DFT results

HfCu4Si2(2 0 1) (P42/mnm) was studied in r²SCAN, where its E_vac − EF equals 4.60 eV.